Computed values

Task: estimate the r2SCAN+rVV10 result for a free-standing (111) slab of nonpolar orthorhombic (Pbcn) HfO2 with 2 cation layers (pristine surface, indexed using lattice parameters 4.9, 5.7 and 5.2 Å) (remark: the same calculation in HSE06 missed its lab check; the k-mesh can miss a band edge).
Answer: E_vac − E_VBM(bulk) averaged over both surfaces 7.46 eV

Task: estimate the r2SCAN+rVV10 result for a substrate-free ZrO2 film 8 cation layers thick, cut parallel to the (-101) plane of the monoclinic P21/c crystal (3 HF adsorbed on each surface per 35 Å² cell) (remark: the same calculation in HSE06 missed its lab check; sensitive to the arrangement of H; the k-mesh can miss a band edge).
Answer: E_vac − E_VBM(bulk) averaged over both surfaces 7.97 eV

Task: estimate the one-shot HSE06 on r2SCAN+rVV10 orbitals and geometries result for a free-standing (110) film of 3 cation layers cut from polar orthorhombic (Pca21) Hf0.5Zr0.5O2 (polar axis c, Hf and Zr in alternate planes, bare) (remark: this method missed its lab check; it may have no barrier to the lower form; only metastable; the k-mesh can miss a band edge).
Answer: bulk-based ionization potential (IP) of the surface with higher E_vac 6.65 eV and depth of the bulk valence band maximum below the lower of the two surface vacuum levels 6.62 eV